Computed values

Q: What does PBEsol + Landauer transport give for an interlayer of oxygen (7 atoms/nm²) sandwiched between two (0001) surfaces of C40-type VSi2 (stacking from bottom to top, close-packed rows parallel) (remark: the same calculation in r2SCAN missed its lab check on sharp joins of pure metals; an idealized interface; its magnetic state is unsure; a lower structure may exist)?
A: The spin-up RA product is 6.55 fΩ m² and the spin-resolved specific resistance (spin down) is 6.11 fΩ m².